Computed values

compound & space group & method & remark & result \\
\hline
AlAuSiSe4 & I-4 & DFT-PBEsol & - & hole mass (harmonic mean over directions) 1.099 m_e; shear modulus (Hill average) 22.90 GPa; Young's modulus (Hill average) 58.26 GPa; elastic constant C11 60.87 GPa; elastic constant C12 30.86 GPa \\
AlTlMgSeTe3 & P1 & DFT-r2SCAN & - & hole mass (harmonic mean over directions) 0.819 m_e \\
Cd4As5P3 & P2 & GLLB-SC & doubtful & hole mass (harmonic mean over directions) 0.223 m_e \\
TlLiRbSb & R3m & AM05 & - & hole mass (harmonic mean over directions) 0.416 m_e; shear modulus (Hill average) 8.68 GPa; Young's modulus (Hill average) 21.92 GPa; elastic constant C11 36.07 GPa; elastic constant C12 12.58 GPa \\
HgPbSSe & P3m1 & DFT-r2SCAN & - & hole mass (harmonic mean over directions) 0.624 m_e \\
Ba4Po3S & Pm-3m & DFT-PBEsol & - & hole mass (harmonic mean over directions) 0.305 m_e; shear modulus (Hill average) 17.67 GPa; Young's modulus (Hill average) 44.64 GPa; elastic constant C11 76.38 GPa; elastic constant C12 8.89 GPa \\
KAlS2 & P-4m2 & GAM & doubtful & hole mass (harmonic mean over directions) 1.823 m_e \\
ordered Rb0.5K0.5CaSb & P4mm & WC & doubtful & hole mass (harmonic mean over directions) 2.305 m_e \\
Mg3HgSSe3 & Amm2 & DFT (LDA) & - & hole mass (harmonic mean over directions) 0.387 m_e; shear modulus (Hill average) 13.86 GPa; Young's modulus (Hill average) 38.44 GPa; highest zone-centre vibration of the computed cell 340.6 cm⁻¹; Poisson's ratio (Hill average) 0.386; longitudinal speed of sound in a polycrystal 4.095 km/s \\
BaCd2C3N6 & C2/m & DFT-PBEsol & - & hole mass (harmonic mean over directions) 0.919 m_e; shear modulus (Hill average) 20.00 GPa; Young's modulus (Hill average) 55.25 GPa; highest zone-centre vibration of the computed cell 2040 cm⁻¹; energy of mixing from CdCN2 and BaCN2 in the R-3m structure 8.810 meV/atom; Poisson's ratio (Hill average) 0.381 \\
ZnSn2PbSe2S2 & Cm & DFT-r2SCAN & - & hole mass (harmonic mean over directions) 0.373 m_e; highest zone-centre vibration of the computed cell 265.3 cm⁻¹; energy of mixing from PbSn2ZnS4 and PbSn2ZnSe4 in the Cm structure 6.983 meV/atom \\
PtSrO3 & P6322 & DFT-PBEsol & - & hole mass (harmonic mean over directions) 2.106 m_e; shear modulus (Hill average) 42.29 GPa; Young's modulus (Hill average) 111.0 GPa; elastic constant C11 121.3 GPa; elastic constant C12 68.35 GPa; elastic constant C13 65.52 GPa \\